According to DFT-PBEsol, orthorhombic AuClS$_2$ in C222$_1$ (on the lattice of AuS2Br) has a calculated band gap of 1.23 eV. At the DFT-PBEsol level, cubic AuIr$_4$Lu in F$\bar{4}$3m (on the lattice of LuNi4Au) shows a density of states within about 0.2 eV of the Fermi level of 0.848 states/eV per atom. According to B3LYP, hexagonal I$_3$LiV in P6$_3$/mmc (remark: not the ground state) has a volume of 40.1 Å³ per atom. At the DFT-r2SCAN level, trigonal Ge$_9$Si$_7$ in P3m1 (+0.8% uniaxial strain along [0001]) shows an energy relative to the unstrained cell of 0.826 meV/atom and a uniaxial stress, positive in tension of 1.532 GPa.